Computed values

formula & system & functional & remark & H$_{rel}$ (298 K, separated reactants as zero) [kJ/mol] \\
\hline
the reactant complex of the gas-phase protolysis WOF4 + HCOOH → WO(HCOO)F3 + HF & singlet & ωB97M-V//ωB97X-D3(BJ) & not checked against measurements & -88.1 \\